Simulation summary

Within transition-state theory with Eckart tunneling on PBE0-D3(BJ)//ωB97X-D3(BJ), the gas-phase ligand exchange GeCl4 + SiF4 → GeCl3F + SiClF3 (remark: not checked against measurements) is found to have a log10 k at 100 °C (high-pressure limit, k in cm³ molecule⁻¹ s⁻¹) of -37.6, a log10 k at 200 °C (high-pressure limit, k in cm³ molecule⁻¹ s⁻¹) of -32.6, a log10 k at 300 °C (high-pressure limit, k in cm³ molecule⁻¹ s⁻¹) of -29.3 and a log10 k at 400 °C (high-pressure limit, k in cm³ molecule⁻¹ s⁻¹) of -27.0.
the reaction of VCl4 with HI to form VCl3I and HCl in the gas phase was studied in transition-state theory with Eckart tunneling on ωB97M-V//ωB97X-D3(BJ) (remark: this method missed its lab check on rates), where its log10 k at 100 °C (high-pressure limit, k in cm³ molecule⁻¹ s⁻¹) equals -23.6, its log10 k at 200 °C (high-pressure limit, k in cm³ molecule⁻¹ s⁻¹) equals -21.3, its log10 k at 300 °C (high-pressure limit, k in cm³ molecule⁻¹ s⁻¹) equals -19.8 and its log10 k at 400 °C (high-pressure limit, k in cm³ molecule⁻¹ s⁻¹) equals -18.6.
Within transition-state theory with Eckart tunneling on PW6B95-D3(BJ)//ωB97X-D3(BJ), the bimolecular gas-phase abstraction step SiCl3 + Ti(CH3)Cl3 → SiCl4 + Ti(CH3)Cl2 (remark: not checked against measurements) is found to have a log10 k at 100 °C (high-pressure limit, k in cm³ molecule⁻¹ s⁻¹) of -15.5, a log10 k at 200 °C (high-pressure limit, k in cm³ molecule⁻¹ s⁻¹) of -15.6, a log10 k at 300 °C (high-pressure limit, k in cm³ molecule⁻¹ s⁻¹) of -15.6 and a log10 k at 400 °C (high-pressure limit, k in cm³ molecule⁻¹ s⁻¹) of -15.6.
Within transition-state theory with Eckart tunneling on PW6B95-D3(BJ)//ωB97X-D3(BJ), the bimolecular gas-phase exchange BBr3 + AlI3 → BBr2I + AlBrI2 (remark: not checked against measurements; overstated, as the saddle lies below the reactants) is found to have a log10 k at 100 °C (high-pressure limit, k in cm³ molecule⁻¹ s⁻¹) of -12.6, a log10 k at 200 °C (high-pressure limit, k in cm³ molecule⁻¹ s⁻¹) of -13.3, a log10 k at 300 °C (high-pressure limit, k in cm³ molecule⁻¹ s⁻¹) of -13.7 and a log10 k at 400 °C (high-pressure limit, k in cm³ molecule⁻¹ s⁻¹) of -14.0.
the bimolecular gas-phase exchange AlH(CH3)Cl + SiH4 → AlH2Cl + SiH3CH3 was studied in transition-state theory with Eckart tunneling on PBE0-D3(BJ)//ωB97X-D3(BJ) (remark: not checked against measurements), where its log10 k at 100 °C (high-pressure limit, k in cm³ molecule⁻¹ s⁻¹) equals -26.6, its log10 k at 200 °C (high-pressure limit, k in cm³ molecule⁻¹ s⁻¹) equals -23.9, its log10 k at 300 °C (high-pressure limit, k in cm³ molecule⁻¹ s⁻¹) equals -22.2 and its log10 k at 400 °C (high-pressure limit, k in cm³ molecule⁻¹ s⁻¹) equals -20.9.
the bimolecular gas-phase exchange HfCl4 + BBr3 → HfBrCl3 + BBr2Cl was studied in transition-state theory with Eckart tunneling on r2SCAN-D4//ωB97X-D3(BJ) (remark: not checked against measurements), where its log10 k at 100 °C (high-pressure limit, k in cm³ molecule⁻¹ s⁻¹) equals -17.0, its log10 k at 200 °C (high-pressure limit, k in cm³ molecule⁻¹ s⁻¹) equals -16.6, its log10 k at 300 °C (high-pressure limit, k in cm³ molecule⁻¹ s⁻¹) equals -16.3 and its log10 k at 400 °C (high-pressure limit, k in cm³ molecule⁻¹ s⁻¹) equals -16.1.
Within transition-state theory with Eckart tunneling on PW6B95-D3(BJ)//ωB97X-D3(BJ), the gas-phase protolysis RuCp2 + CH3C(O)OH → Ru(CH3C(O)O)Cp + CpH (remark: the same calculation in ωB97M-V missed its lab check on rates) is found to have a log10 k at 100 °C (high-pressure limit, k in cm³ molecule⁻¹ s⁻¹) of -41.5, a log10 k at 200 °C (high-pressure limit, k in cm³ molecule⁻¹ s⁻¹) of -35.7, a log10 k at 300 °C (high-pressure limit, k in cm³ molecule⁻¹ s⁻¹) of -31.9 and a log10 k at 400 °C (high-pressure limit, k in cm³ molecule⁻¹ s⁻¹) of -29.2.
Within transition-state theory with Eckart tunneling on PBE0-D3(BJ)//ωB97X-D3(BJ), the reaction of Pt(CH3)2(CO)2 with CH3CH2OH to form Pt(CH3CH2O)(CH3)(CO)2 and CH4 in the gas phase (remark: the same calculation in ωB97M-V missed its lab check on rates) is found to have a log10 k at 100 °C (high-pressure limit, k in cm³ molecule⁻¹ s⁻¹) of -36.2, a log10 k at 200 °C (high-pressure limit, k in cm³ molecule⁻¹ s⁻¹) of -32.0, a log10 k at 300 °C (high-pressure limit, k in cm³ molecule⁻¹ s⁻¹) of -29.1 and a log10 k at 400 °C (high-pressure limit, k in cm³ molecule⁻¹ s⁻¹) of -27.0.
Within transition-state theory with Eckart tunneling on r2SCAN-D4//ωB97X-D3(BJ), the reaction of Nb(NH2)2Cl3 with NH3 to form Nb(NH2)3Cl2 and HCl in the gas phase (remark: the same calculation in ωB97M-V missed its lab check on rates) is found to have a log10 k at 100 °C (high-pressure limit, k in cm³ molecule⁻¹ s⁻¹) of -18.3, a log10 k at 200 °C (high-pressure limit, k in cm³ molecule⁻¹ s⁻¹) of -16.8, a log10 k at 300 °C (high-pressure limit, k in cm³ molecule⁻¹ s⁻¹) of -16.1 and a log10 k at 400 °C (high-pressure limit, k in cm³ molecule⁻¹ s⁻¹) of -15.7.
Within transition-state theory with Eckart tunneling on PW6B95-D3(BJ)//ωB97X-D3(BJ), the reaction of Ta(OH)3Cl2 with H2O to form Ta(OH)4Cl and HCl in the gas phase (remark: the same calculation in ωB97M-V missed its lab check on rates) is found to have a log10 k at 100 °C (high-pressure limit, k in cm³ molecule⁻¹ s⁻¹) of -15.1, a log10 k at 200 °C (high-pressure limit, k in cm³ molecule⁻¹ s⁻¹) of -14.7, a log10 k at 300 °C (high-pressure limit, k in cm³ molecule⁻¹ s⁻¹) of -14.5 and a log10 k at 400 °C (high-pressure limit, k in cm³ molecule⁻¹ s⁻¹) of -14.2.
the bimolecular gas-phase abstraction step CH3 + ScBr3 → CH3Br + ScBr2 was studied in transition-state theory with Eckart tunneling on PW6B95-D3(BJ)//ωB97X-D3(BJ) (remark: not checked against measurements; in ωB97M-V at 300 °C it's limited by the products' separation, so only an upper bound), where its log10 k at 100 °C (high-pressure limit, k in cm³ molecule⁻¹ s⁻¹) equals -27.3, its log10 k at 200 °C (high-pressure limit, k in cm³ molecule⁻¹ s⁻¹) equals -23.5, its log10 k at 300 °C (high-pressure limit, k in cm³ molecule⁻¹ s⁻¹) equals -21.0 and its log10 k at 400 °C (high-pressure limit, k in cm³ molecule⁻¹ s⁻¹) equals -19.3.
the gas-phase protolysis MoHCp(CO)3 + N2H4 → MoH(NH2NH)(CO)3 + CpH was studied in transition-state theory with Eckart tunneling on r2SCAN-D4//ωB97X-D3(BJ) (remark: the same calculation in ωB97M-V missed its lab check on rates), where its log10 k at 100 °C (high-pressure limit, k in cm³ molecule⁻¹ s⁻¹) equals -28.7, its log10 k at 200 °C (high-pressure limit, k in cm³ molecule⁻¹ s⁻¹) equals -25.7, its log10 k at 300 °C (high-pressure limit, k in cm³ molecule⁻¹ s⁻¹) equals -23.8 and its log10 k at 400 °C (high-pressure limit, k in cm³ molecule⁻¹ s⁻¹) equals -22.4.
Within transition-state theory with Eckart tunneling on PBE0-D3(BJ)//ωB97X-D3(BJ), the reaction of Pt(CH2CHCH2)2 with CH3SH to form Pt(CH2CHCH2)(CH3S) and CH3CHCH2 in the gas phase (remark: the same calculation in ωB97M-V missed its lab check on rates) is found to have a log10 k at 100 °C (high-pressure limit, k in cm³ molecule⁻¹ s⁻¹) of -13.1, a log10 k at 200 °C (high-pressure limit, k in cm³ molecule⁻¹ s⁻¹) of -13.4, a log10 k at 300 °C (high-pressure limit, k in cm³ molecule⁻¹ s⁻¹) of -13.5 and a log10 k at 400 °C (high-pressure limit, k in cm³ molecule⁻¹ s⁻¹) of -13.6.
the gas-phase addition of N2H4 onto Mo((CH3)3CN)2(N(CH3)2)2, yielding the adduct Mo((CH3)3CNH)((CH3)3CN)(N(CH3)2)2(NH2NH) was studied in transition-state theory with Eckart tunneling on PBE0-D3(BJ)//ωB97X-D3(BJ) (remark: not checked against measurements; may be far slower at low pressure), where its log10 k at 100 °C (high-pressure limit, k in cm³ molecule⁻¹ s⁻¹) equals -28.4, its log10 k at 200 °C (high-pressure limit, k in cm³ molecule⁻¹ s⁻¹) equals -25.9, its log10 k at 300 °C (high-pressure limit, k in cm³ molecule⁻¹ s⁻¹) equals -24.1 and its log10 k at 400 °C (high-pressure limit, k in cm³ molecule⁻¹ s⁻¹) equals -22.8.
the gas-phase oxidative addition of SiH2Cl2 to IrCl(CO)3 to form IrH(SiHCl2)Cl(CO)3 was studied in transition-state theory with Eckart tunneling on ωB97M-V//ωB97X-D3(BJ) (remark: this method missed its lab check on rates; may be far slower at low pressure), where its log10 k at 100 °C (high-pressure limit, k in cm³ molecule⁻¹ s⁻¹) equals -17.7, its log10 k at 200 °C (high-pressure limit, k in cm³ molecule⁻¹ s⁻¹) equals -17.2, its log10 k at 300 °C (high-pressure limit, k in cm³ molecule⁻¹ s⁻¹) equals -16.8 and its log10 k at 400 °C (high-pressure limit, k in cm³ molecule⁻¹ s⁻¹) equals -16.6.
the bimolecular gas-phase exchange SnH2(CH3)2 + AlH3 → SnH3(CH3) + AlH2(CH3) was studied in transition-state theory with Eckart tunneling on ωB97M-V//ωB97X-D3(BJ) (remark: not checked against measurements), where its log10 k at 100 °C (high-pressure limit, k in cm³ molecule⁻¹ s⁻¹) equals -19.2, its log10 k at 200 °C (high-pressure limit, k in cm³ molecule⁻¹ s⁻¹) equals -18.1, its log10 k at 300 °C (high-pressure limit, k in cm³ molecule⁻¹ s⁻¹) equals -17.3 and its log10 k at 400 °C (high-pressure limit, k in cm³ molecule⁻¹ s⁻¹) equals -16.7.